Within DFT-r2SCAN, an In atom (bonded to 6 O; to 5 O without the defect; 3.99 Å from the defect) at an O vacancy (charge +2; the missing O was bonded to 2 In and 2 Zn; nearest metals In at 2.0 Å, Zn at 2.5 Å, In at 2.6 Å, Zn at 3.1 Å and Zn at 3.3 Å) in low-density a-InGaZnO4 (ρ = 5.53 g/cm³) (remark: such values missed their lab check, which had only other elements; a learned potential made the glass; includes a lasting rearrangement of the glass) is found to have a C_Q(¹¹⁵In) of 197 MHz and an EFG asymmetry parameter η of 0.85.